DFT results

Compound; Case; Method; Remark; Result
amorphous In-Ga-Zn oxide (In:Ga:Zn = 5:1:6); In atom (bonded to 5 O at 2.08 to 2.34 Å), defect-free, quenched sample 7; r²SCAN with semicore states; "such values missed their lab check, which had only other elements; a learned potential made the glass"; ¹¹⁵In quadrupole coupling C_Q (eQV_zz/h) 268 MHz
amorphous In-Ga oxide (In:Ga = 3:1); "In atom (bonded to 6 O; 3.98 Å from the defect) at interstitial H (charge -1; as H on metal; nearest metals In at 1.8 Å, In at 2.1 Å, In at 2.8 Å, In at 2.9 Å and In at 3.5 Å)"; LAK on r²SCAN geometries; "such values missed their lab check, which had only other elements; a learned potential made the glass; usually not the lowest form at this charge"; ¹¹⁵In quadrupole coupling C_Q (eQV_zz/h) 182 MHz
amorphous oxide with a metal composition of In:Ga:Zn = 3:2:1; "In atom (bonded to 6 O; 3.81 Å from the defect) at an O vacancy (charge +2; the missing O was bonded to 4 In; nearest metals In at 2.4 Å, In at 2.4 Å, In at 2.6 Å, In at 2.7 Å and Ga at 3.3 Å)"; HSE06 on r²SCAN geometries; "such values missed their lab check, which had only other elements; a learned potential made the glass; includes a lasting rearrangement of the glass"; ¹¹⁵In quadrupole coupling C_Q (eQV_zz/h) -358 MHz
amorphous In-Zn oxide (In:Zn = 2:1); "In atom (bonded to 5 O; to 6 O without the defect; 2.51 Å from the defect) at an O vacancy holding one H (charge +1; as H on metal; the missing O was bonded to 4 In and 1 Zn; nearest metals Zn at 2.1 Å, In at 2.3 Å, In at 2.3 Å, In at 2.5 Å and In at 2.7 Å)"; HSE06 on r²SCAN geometries; "such values missed their lab check, which had only other elements; a learned potential made the glass"; ¹¹⁵In quadrupole coupling C_Q (eQV_zz/h) -301 MHz
amorphous In-Ga-O with In:Ga = 2:1; "In atom (with a share of the trapped electrons; neighbours O at 2.16, 2.18, 2.25, 2.39 and 2.46 Å; nearest metal In at 2.81 Å; 3.01 Å from the defect) at interstitial H (charge -1; as a hydroxyl; nearest metals Ga at 2.4 Å, In at 2.5 Å, In at 2.6 Å, In at 2.6 Å and In at 2.9 Å)"; DFT (r2SCAN); "such values missed their lab check, which had only other elements; a learned potential made the glass; it may ionize in a larger cell; metals trap two of the electrons, and in HSE06 such forms are almost never as stable as charge +1"; "¹¹⁵In quadrupole coupling C_Q (eQV_zz/h) -212 MHz; electric field gradient asymmetry parameter 0.73"
amorphous oxide with a metal composition of In:Ga:Zn = 1:3:6; In atom (bonded to 5 O at 2.00 to 2.31 Å), pristine, quenched model 8; LAK on r²SCAN geometries; "such values missed their lab check, which had only other elements; a learned potential made the glass"; ¹¹⁵In quadrupole coupling C_Q (eQV_zz/h) -373 MHz
amorphous oxide with a metal composition of In:Ga:Zn = 4:1:1; In atom (bonded to 6 O at 2.07 to 2.51 Å), pristine, quenched model 7; LAK on r²SCAN geometries; "such values missed their lab check, which had only other elements; a learned potential made the glass; the sign means little, as η is near 1"; ¹¹⁵In quadrupole coupling C_Q (eQV_zz/h) 93 MHz
amorphous In-Zn-O with In:Zn = 5:1; "In atom (bonded to 5 O; 3.41 Å from the defect) at interstitial H (charge -1; as H on metal; nearest metals Zn at 1.8 Å, In at 2.0 Å, In at 3.3 Å, In at 3.3 Å and In at 3.4 Å)"; LAK on r²SCAN geometries; "such values missed their lab check, which had only other elements; a learned potential made the glass; usually not the lowest form at this charge"; ¹¹⁵In quadrupole coupling C_Q (eQV_zz/h) 222 MHz
amorphous In-Ga-O with In:Ga = 1:1; In atom (bonded to 6 O at 2.05 to 2.49 Å), pristine, quenched model 5; LAK on r²SCAN geometries; "such values missed their lab check, which had only other elements; a learned potential made the glass; the sign means little, as η is near 1"; ¹¹⁵In quadrupole coupling C_Q (eQV_zz/h) 136 MHz
amorphous In-Ga-Zn oxide (In:Ga:Zn = 1:1:2); "In atom (bonded to 6 O; 3.61 Å from the defect) at an O vacancy holding one H (charge -1; as H on metal; the missing O was bonded to 1 In, 1 Ga and 2 Zn; nearest metals In at 1.6 Å, Ga at 1.6 Å, Zn at 2.5 Å, Ga at 2.9 Å and Zn at 2.9 Å)"; DFT (r2SCAN); "such values missed their lab check, which had only other elements; a learned potential made the glass; metals trap two of the electrons, and in HSE06 such forms are almost never as stable as charge +1"; "¹¹⁵In quadrupole coupling C_Q (eQV_zz/h) -160 MHz; electric field gradient asymmetry parameter 0.64"
amorphous In-Ga-Zn oxide (In:Ga:Zn = 3:1:1); "In atom (bonded to 5 O; 3.48 Å from the defect) at an O vacancy (charge 0; the missing O was bonded to 1 In and 2 Ga; nearest metals In at 1.5 Å, Ga at 1.6 Å, Ga at 2.4 Å, Zn at 2.7 Å and In at 3.4 Å)"; DFT (r2SCAN); "such values missed their lab check, which had only other elements; a learned potential made the glass"; "¹¹⁵In quadrupole coupling C_Q (eQV_zz/h) -234 MHz; electric field gradient asymmetry parameter 0.63"
amorphous oxide with a metal composition of In:Ga:Zn = 1:2:1; In atom (bonded to 6 O at 2.05 to 2.38 Å), pristine, quenched model 8; LAK on r²SCAN geometries; "such values missed their lab check, which had only other elements; a learned potential made the glass; the sign means little, as η is near 1"; ¹¹⁵In quadrupole coupling C_Q (eQV_zz/h) 195 MHz
amorphous oxide with a metal composition of In:Ga:Zn = 2:1:3; "In atom (bonded to 6 O; 3.19 Å from the defect) at interstitial H (charge +1; as a hydroxyl; nearest metals Zn at 2.5 Å, Zn at 2.5 Å, Zn at 2.6 Å, In at 2.7 Å and In at 3.2 Å)"; LAK on r²SCAN geometries; "such values missed their lab check, which had only other elements; a learned potential made the glass; includes a lasting rearrangement of the glass"; ¹¹⁵In quadrupole coupling C_Q (eQV_zz/h) 261 MHz
amorphous oxide with a metal composition of In:Ga:Zn = 1:4:1; "In atom (bonded to 6 O; 3.46 Å from the defect) at interstitial H (charge -1; as a hydroxyl; nearest metals Ga at 2.3 Å, Ga at 2.5 Å, Ga at 2.5 Å, Ga at 2.9 Å and In at 3.3 Å)"; LAK on r²SCAN geometries; "such values missed their lab check, which had only other elements; a learned potential made the glass; metals trap two of the electrons, and in HSE06 such forms are almost never as stable as charge +1; includes a lasting rearrangement of the glass"; ¹¹⁵In quadrupole coupling C_Q (eQV_zz/h) 108 MHz
amorphous In-Ga-O with In:Ga = 1:2; "In atom (bonded to 5 O; to 6 O without the defect; 3.47 Å from the defect) at interstitial H (charge -1; as a hydroxyl; nearest metals Ga at 2.3 Å, Ga at 2.5 Å, Ga at 2.5 Å, Ga at 2.6 Å and In at 3.0 Å)"; HSE06 on r²SCAN geometries; "such values missed their lab check, which had only other elements; a learned potential made the glass; metals trap two of the electrons, and in HSE06 such forms are almost never as stable as charge +1; includes a lasting rearrangement of the glass"; ¹¹⁵In quadrupole coupling C_Q (eQV_zz/h) -127 MHz
amorphous InGaZnO₄ cooled from the melt at 3 K/ps; "In atom (bonded to 6 O; 3.71 Å from the defect) at interstitial H (charge +1; as a hydroxyl; nearest metals Ga at 2.5 Å, In at 2.7 Å, Ga at 2.9 Å, In at 3.1 Å and Zn at 3.1 Å)"; LAK on r²SCAN geometries; "such values missed their lab check, which had only other elements; a learned potential made the glass"; ¹¹⁵In quadrupole coupling C_Q (eQV_zz/h) -176 MHz
amorphous In-Ga-Zn oxide (In:Ga:Zn = 5:1:3); "In atom (bonded to 5 O and 1 H; to 6 O without the defect; 1.89 Å from the defect) at interstitial H (charge -1; as H on metal; nearest metals Zn at 1.7 Å, In at 1.9 Å, Zn at 2.5 Å, Ga at 2.9 Å and In at 3.2 Å)"; HSE06 on r²SCAN geometries; "such values missed their lab check, which had only other elements; a learned potential made the glass; usually not the lowest form at this charge"; ¹¹⁵In quadrupole coupling C_Q (eQV_zz/h) -214 MHz
amorphous oxide with a metal composition of In:Ga:Zn = 4:2:3; "In atom (bonded to 5 O; 3.97 Å from the defect) at an O vacancy holding one H (charge -1; as H on metal; the missing O was bonded to 1 In, 1 Ga and 2 Zn; nearest metals Ga at 1.7 Å, Zn at 1.9 Å, Zn at 1.9 Å, In at 2.6 Å and Ga at 3.2 Å)"; LAK on r²SCAN geometries; "such values missed their lab check, which had only other elements; a learned potential made the glass; metals trap two of the electrons, and in HSE06 such forms are almost never as stable as charge +1; the sign means little, as η is near 1"; ¹¹⁵In quadrupole coupling C_Q (eQV_zz/h) -160 MHz
amorphous In-Zn-O with In:Zn = 1:3; "In atom (bonded to 6 O; 2.93 Å from the defect) at interstitial H (charge -1; as H on metal; nearest metals Zn at 1.6 Å, Zn at 1.7 Å, Zn at 2.7 Å, In at 2.9 Å and Zn at 3.2 Å)"; HSE06 on r²SCAN geometries; "such values missed their lab check, which had only other elements; a learned potential made the glass; usually not the lowest form at this charge; includes a lasting rearrangement of the glass"; ¹¹⁵In quadrupole coupling C_Q (eQV_zz/h) -274 MHz
amorphous oxide with a metal composition of In:Ga:Zn = 2:1:1; "In atom (bonded to 5 O; 3.17 Å from the defect) at an O vacancy holding one H (charge -1; as H on metal; the missing O was bonded to 3 In and 1 Zn; nearest metals Zn at 1.7 Å, In at 1.9 Å, In at 2.0 Å, In at 2.4 Å and Ga at 3.7 Å)"; DFT (r2SCAN); "such values missed their lab check, which had only other elements; a learned potential made the glass; it may ionize in a larger cell; metals trap two of the electrons, and in HSE06 such forms are almost never as stable as charge +1"; "¹¹⁵In quadrupole coupling C_Q (eQV_zz/h) -201 MHz; electric field gradient asymmetry parameter 0.38"
amorphous In-Ga-Zn oxide (In:Ga:Zn = 10:1:1); "In atom (bonded to 5 O; 3.94 Å from the defect) at an O vacancy with one H 2.7 Å away (charge -1; as H on metal; the missing O was bonded to 3 In; the metals nearest to the vacant site are Ga at 1.6 Å, In at 2.1 Å, In at 2.1 Å, In at 2.2 Å and In at 3.9 Å)"; DFT (r2SCAN); "such values missed their lab check, which had only other elements; a learned potential made the glass; it may ionize in a larger cell; metals trap two of the electrons, and in HSE06 such forms are almost never as stable as charge +1"; "¹¹⁵In quadrupole coupling C_Q (eQV_zz/h) -155 MHz; electric field gradient asymmetry parameter 0.81"
amorphous oxide with a metal composition of In:Ga:Zn = 2:1:2; "In atom (bonded to 6 O; 2.76 Å from the defect) at interstitial H (charge -1; as a hydroxyl; nearest metals In at 2.6 Å, Zn at 2.6 Å, Zn at 2.6 Å, In at 2.7 Å and In at 2.8 Å)"; HSE06 on r²SCAN geometries; "such values missed their lab check, which had only other elements; a learned potential made the glass; it may ionize in a larger cell; metals trap two of the electrons, and in HSE06 such forms are almost never as stable as charge +1"; ¹¹⁵In quadrupole coupling C_Q (eQV_zz/h) 211 MHz
In₂O₃ with an amorphous structure; "In atom (bonded to 4 O; 3.65 Å from the defect) at an O vacancy with one H 2.6 Å away (charge -1; as H on metal; the missing O was bonded to 4 In; the metals nearest to the vacant site are In at 1.8 Å, In at 2.1 Å, In at 2.3 Å, In at 3.0 Å and In at 3.9 Å)"; HSE06 on r²SCAN geometries; "such values missed their lab check, which had only other elements; a learned potential made the glass; it may ionize in a larger cell; metals trap two of the electrons, and in HSE06 such forms are almost never as stable as charge +1"; ¹¹⁵In quadrupole coupling C_Q (eQV_zz/h) 408 MHz
amorphous oxide with a metal composition of In:Ga:Zn = 2:3:1; "In atom (with a share of the trapped electrons; neighbours O at 2.10, 2.13 and 2.16 Å; nearest metal Ga at 2.65 Å; 1.34 Å from the defect) at an O vacancy (charge 0; the missing O was bonded to 1 In and 2 Ga; nearest metals In at 1.3 Å, Ga at 1.8 Å, Ga at 2.4 Å, In at 3.3 Å and Zn at 3.5 Å)"; DFT (r2SCAN); "such values missed their lab check, which had only other elements; a learned potential made the glass; the sign means little, as η is near 1"; "¹¹⁵In quadrupole coupling C_Q (eQV_zz/h) -283 MHz; electric field gradient asymmetry parameter 0.98"